DFT results

formula; symmetry; theory; K0 [GPa]
LiO3Br; R3m; MACE-MPA-0+D3(BJ) (machine-learned potential); 23